Simulation summary

Mg₂Hg₄MnZnTe₈ (space group I-42m, tetragonal) | HISS (remark: doubtful: it includes the strain energy of another functional's geometry) | ΔH_mix relative to MgHg₂ZnTe₄ (P-4m2) and MgHg₂MnTe₄ (P-4m2) -0.877 meV atom⁻¹